{"compound": "monoclinic GdSiO", "space_group": "C2/m", "system": "neutral interstitial oxygen (O_i), supercell of 24 atoms", "method": "DFT (PBEsol)", "total spin moment m_s of the cell [μ_B]": 0.000, "largest local magnetic moment (spin contribution) [μ_B]": 6.823}
{"compound": "orthorhombic Pd5Te", "space_group": "Cmmm", "system": "neutral oxygen interstitial defect (O_i), supercell of 36 atoms", "method": "DFT (r2SCAN)", "greatest distance moved by any host atom [Å]": 0.734}
{"compound": "scheelite-type ScVO4", "space_group": "I41/a", "system": "neutral O vacancy, 24-atom cell", "method": "r2SCAN+D3(BJ)", "total spin moment m_s of the cell [μ_B]": 2, "largest local magnetic moment (spin contribution) [μ_B]": 0.806}
{"compound": "tetragonal AlLa5Mg4(110) surface", "space_group": "P4/mmm", "system": "8.2-Å-thick slab", "method": "hybrid DFT (HSE06)", "work function Φ [eV]": 3.2}
{"compound": "hexagonal CoFe11", "space_group": "P-6m2", "system": "aluminum replacing iron (Al_Fe) (site 6 of 6), with 9.09% aluminum", "method": "DFT-LDA", "D(E) averaged from about 0.4 eV below to about 0.4 eV above E_F [states/eV per atom]": 1.568, "spin polarization near E_F [%]": -23.98, "total spin moment m_s of the cell [μ_B]": 25, "largest local magnetic moment (spin contribution) [μ_B]": 2.451}
{"compound": "tetragonal MnLiSb", "space_group": "P4/nmm", "method": "SOGGA", "largest local magnetic moment (spin contribution) [μ_B]": 3.900}
{"compound": "tetragonal LaMgSb2", "space_group": "P4/nmm", "system": "neutral magnesium monovacancy (V_Mg), 32-site supercell, all Δμ = 0 relative to the elemental phases", "method": "hybrid DFT (HSE06)", "remark": "doubtful: it includes the strain energy of another functional's geometry", "formation energy E_f [eV]": -0.4}
{"compound": "monoclinic ZrO2(010) surface", "space_group": "C2/m", "system": "16.3-Å-thick slab", "method": "hybrid DFT (HSE06)", "mean distance to the closest neighbouring atom [Å]": 2.026, "separation of the film's two opposite outermost atomic planes [Å]": 14.97, "min. internuclear distance [Å]": 1.935}
{"compound": "rhombohedral Al2Mo3Ti3", "space_group": "R32", "method": "EAM (force field)", "elastic tensor component C44 [GPa]": 76.29, "Poisson's ratio (Voigt–Reuss–Hill average)": 0.326, "isotropic aggregate V_P [km/s]": 6.154, "polycrystalline transverse sound velocity [km/s]": 3.129, "Debye temperature from elastic constants [K]": 404.4}
{"compound": "Sn3Si5C2Ge6", "space_group": "P1", "system": "neutral Si vacancy (site 1 of 5), 32-atom cell, from the pure elements", "method": "hybrid DFT (HSE06)", "remark": "doubtful: it includes the strain energy of another functional's geometry", "formation energy E_f [eV]": 1.0}
{"compound": "cubic InAgFr2Cl6", "space_group": "Fm-3m", "system": "neutral chlorine monovacancy (V_Cl), supercell of 40 atoms", "method": "DFT-LDA", "remark": "doubtful", "total spin moment m_s of the cell [μ_B]": 0.493, "largest local magnetic moment (spin contribution) [μ_B]": 0.144}
{"compound": "W3Mo2S7Se3", "space_group": "Cm", "system": "sheet, 2 layers", "method": "r2SCAN+D3(BJ)", "average electron effective mass [mₑ]": 0.41}
{"compound": "Lu2Si2O7", "space_group": "C2/m", "system": "Hf substituting for Lu, 1 in 6", "method": "DFT (PBEsol)", "substitution energy E_sub [eV]": 2.7}
{"compound": "monoclinic Sn2Zn2NaK3", "space_group": "Pm", "system": "neutral zinc on the sodium site (Zn_Na), supercell of 32 atoms", "method": "DFT (r2SCAN)", "average outward breathing displacement of the defect's nearest neighbours [Å]": -0.123, "greatest distance moved by any host atom [Å]": 0.710}
{"compound": "hR24-WB3(10-10) surface", "system": "7.5-Å-thick slab", "method": "WC", "work function Φ [eV]": 5.5}
{"compound": "tetragonal Bi2AlGa(110) surface", "space_group": "I-42d", "system": "4.5-Å-thick slab", "method": "hybrid DFT (HSE06)", "calculated lowest direct bandgap [eV]": 1.683}
{"compound": "monoclinic SnCuPd4(100) surface", "space_group": "C2/m", "system": "9.0-Å-thick slab", "method": "PET-MAD-S 1.6 (machine-learned potential)", "surface energy per unit area [J m⁻²]": 1.3}
{"compound": "tetragonal ZnAg4Pd5(110) surface", "space_group": "P4/mmm", "system": "8.0-Å-thick slab", "method": "DFT (r2SCAN)", "mean distance to the closest neighbouring atom [Å]": 2.713, "separation of the film's two opposite outermost atomic planes [Å]": 6.345, "min. internuclear distance [Å]": 2.544}
{"compound": "hexagonal SnTi2N(11-20) surface", "space_group": "P6_3/mmc", "system": "4.7-Å-thick slab", "method": "DFT (PBEsol)", "work function Φ [eV]": 3.4}
{"compound": "rhombohedral Y8CGe3Te4", "space_group": "R-3m", "system": "arsenic replacing germanium (As_Ge), 1 out of 6", "method": "DFT-LDA", "remark": "doubtful: it includes the strain energy of another functional's geometry", "substitution energy E_sub [eV]": -1.7}
{"compound": "tetragonal CrMo2W", "space_group": "P4/mmm", "method": "DFT (PBEsol)", "mean atomic volume [Å^3/atom]": 14}
{"compound": "tetragonal Ga3Zn4Ca2Si", "space_group": "P-4m2", "system": "aluminum replacing zinc (Al_Zn) (site 3 of 3), 1 out of 12", "method": "hybrid DFT (HSE06)", "D(E) averaged from about 0.4 eV below to about 0.4 eV above E_F [states/eV per atom]": 0.269}
{"compound": "tetragonal Ti2Ge", "space_group": "I4/mcm", "method": "SCAN+rVV10", "D(E) averaged from about 0.2 eV below to about 0.2 eV above E_F [states/eV per atom]": 0.473}
{"compound": "Sc5GeSe5", "space_group": "P-1", "system": "neutral Sc interstitial, 33-atom cell", "method": "MGGAC", "D(E) averaged from about 0.4 eV below to about 0.4 eV above E_F [states/eV per atom]": 0.345}
{"compound": "tetragonal Al4Ni3Co2Ti", "space_group": "P4mm", "system": "germanium replacing aluminum (Ge_Al) (site 3 of 4), 1 out of 16", "method": "DFT (r2SCAN)", "lattice parameter a [Å]": 2.824, "length of lattice vector c [Å]": 14.88, "average of the 8 shortest interatomic distances from the doping site [Å]": 2.454, "relative change in mean atomic volume [%]": 0.095}
{"compound": "orthorhombic AuAg5Ti4", "space_group": "Amm2", "method": "DFT (PBEsol)", "calculated energy gap [eV]": 0.0}
{"compound": "In5P2Sb3", "system": "(010) thin film, thickness: approx. 9 Å, indexing: ordered cell, substitution: Ga for outermost In", "method": "BEEF-vdW", "remark": "doubtful", "D(E) averaged from about 0.2 eV below to about 0.2 eV above E_F [states/eV per atom]": 0.563}
{"compound": "tetragonal GaPd2MgSr(100) surface", "space_group": "I-4m2", "system": "8.4-Å-thick slab", "method": "DFT (r2SCAN)", "mean distance to the closest neighbouring atom [Å]": 2.664, "separation of the film's two opposite outermost atomic planes [Å]": 6.706, "min. internuclear distance [Å]": 2.489}
{"compound": "orthorhombic Ni2Y7TeSe", "space_group": "Imm2", "method": "r2SCAN+rVV10", "remark": "doubtful: it includes the strain energy of another functional's geometry", "energy of mixing ΔE_mix (reference states: Y7Ni2Te2 and Y7Ni2Se2, both in space group Imm2) [meV/atom]": 1.830}
{"compound": "tetragonal CuAg(100) surface", "space_group": "P4/nmm", "system": "5.7-Å-thick slab", "method": "DFT (r2SCAN)", "surface energy per unit area [J m⁻²]": 1.3}
{"compound": "monoclinic In8Mg4Ba", "space_group": "C2/m", "system": "neutral indium on the magnesium site (In_Mg) (site 1 of 2), 26-site supercell, all Δμ = 0 relative to the elemental phases", "method": "GAM", "remark": "doubtful: it includes the strain energy of another functional's geometry", "formation energy E_f [eV]": 0.4}
{"compound": "Ti5Mn4Fe", "space_group": "P4/mmm", "method": "DFT (PBEsol)", "polycrystalline transverse sound velocity [km/s]": 3.267, "Debye temperature from elastic constants [K]": 467.2}